Calculated properties

According to r2SCAN, GdPt2In in P63/mmc has a volume of 20 Å³/atom.

At the r2SCAN level, orthorhombic Co6LaZn6 in #71 shows a volume of 14 Å³/atom.

According to r2SCAN, cubic GaIrNb6 in #200 has a volume of 17 Å³/atom.

According to r2SCAN+U, tavorite-type FLiO4PV has a volume of 11 Å³/atom.

According to r2SCAN, tetragonal Mo7Nb in #123 has a volume of 16 Å³/atom.

According to r2SCAN, tetragonal AlTi9Zn2 in #123 has a volume of 16 Å³/atom.

At the r2SCAN level, rhombohedral CaPdPt2 in #166 shows a volume of 18 Å³/atom.

According to r2SCAN, tetragonal In5Ir4Pd in #123 has a volume of 17 Å³/atom.

According to r2SCAN, tetragonal C4TaZr4 in #87 has a volume of 14 Å³/atom.

At the r2SCAN level, cubic Bi2Pd3S2 in #199 shows a volume of 21 Å³/atom.

According to r2SCAN+rVV10, triclinic C20H10La2O18 in #2 has a volume of 11 Å³/atom.

At the r2SCAN+rVV10 level, BaAgBSe3 in C2/m shows a volume of 25 Å³/atom.

At the r2SCAN level, Ba3Ag3Al8 in Immm shows a volume of 25 Å³/atom.

At the r2SCAN level, orthorhombic S6Sc4Y in #63 shows a volume of 19 Å³/atom.

According to r2SCAN+rVV10, monoclinic AuInTe4 in #12 has a volume of 29 Å³/atom.

At the r2SCAN+rVV10 level, monoclinic BrCdCu2I3 in #8 shows a volume of 31 Å³/atom.